We ran r2SCAN+rVV10 on orthorhombic In$_4$Ba$_5$Te$_4$S$_7$ (Imm2) (at 300 K) and found that its median speed (heat carriers along the worst direction) is 1.2 km/s and its median lifetime (heat carriers along the worst direction) is 16 ps.
When rhombohedral SnZnAsP (R3m) (at 300 K) is calculated with r²SCAN, the median speed (heat carriers along the best direction) is 1.9 km/s and the median lifetime (heat carriers along the best direction) is 120 ps.
We ran r2SCAN+rVV10 on rhombohedral Ca$_2$P$_2$Se$_6$ (R$\bar{3}$) (at 300 K) and found that its median speed (heat carriers along the best direction) is 1.5 km/s and its median lifetime (heat carriers along the best direction) is 11 ps.
When monoclinic La$_4$N$_2$S$_3$ (C2/m) (at 300 K) is calculated with r2SCAN+rVV10, the median speed (heat carriers along the worst direction) is 1.6 km/s and the median lifetime (heat carriers along the worst direction) is 21 ps.
When MnGaAlO4 (Cmcm) (at 300 K) is calculated with r2SCAN+U, the median speed (heat carriers along the best direction) is 3.6 km/s and the median lifetime (heat carriers along the best direction) is 8.1 ps.
We ran r2SCAN+U on triclinic CrIn$_2$F$_6$ (P$\bar{1}$) (at 300 K) and found that its median speed (heat carriers along the worst direction) is 1.3 km/s and its median lifetime (heat carriers along the worst direction) is 3.9 ps.
We ran r2SCAN+U on monoclinic FeMnSi$_2$O$_6$ (C2/c) (at 300 K) and found that its median speed (heat carriers along the worst direction) is 2.1 km/s and its median lifetime (heat carriers along the worst direction) is 4.7 ps.
When 2H-MoS$_2$ (P6$_3$/mmc) (at 300 K) is calculated with r2SCAN+rVV10, the median speed (heat carriers along the worst direction) is 1.4 km/s and the median lifetime (heat carriers along the worst direction) is 46 ps.